formula  symmetry  system  functional  remark  defect formation energy [eV]
GeCr2SiTe6  R3  neutral Cr vacancy (site 1 of 2), 30-atom cell, from the pure elements  MACE-MPA-0 (machine-learned potential)  doubtful: it includes the strain energy of another functional's geometry  1.9
NbMoS4  P-6m2  neutral S-on-Nb antisite, under +3% of biaxial strain in the (0001) plane, 24-atom cell, from the pure elements  DFT-LDA  doubtful: it includes the strain energy of another functional's geometry  4.2
Zr3PtS8  R-3m, No. 166  neutral Pt on the Zr site, 24-site supercell, all Δμ = 0 relative to the elemental phases  SevenNet-l3i5+D3(BJ) (machine-learned potential)  -  3.7
calcite-type indium orthoborate  R-3c, No. 167  neutral B vacancy, 40-site supercell, all Δμ = 0 relative to the elemental phases  r2SCAN meta-GGA  -  11.1
Bi3SbS3Te3  -  neutral S vacancy (next to 5 Bi and 1 Sb) in a sheet, 20-site supercell, all Δμ = 0 relative to the elemental phases  DFT (PBEsol)  doubtful: it includes the strain energy of another functional's geometry  1.8
coloradoite (mercuric telluride)  -  neutral H interstitial defect, 32-site supercell, μ_Te at the Te-rich limit  WC  doubtful: it includes the strain energy of another functional's geometry  1.3
ZrMo2  I4_1/amd, No. 141  neutral Zr vacancy, 24-atom supercell at -0.8% equibiaxial strain parallel to (001), Zr-rich growth conditions  optB88-vdW  doubtful: it includes the strain energy of another functional's geometry  4.9
GaNbS2Se2  Pm, No. 6  neutral Ga vacancy, 24-site supercell, all Δμ = 0 relative to the elemental phases  r2SCAN meta-GGA  doubtful: it includes the strain energy of another functional's geometry  2.4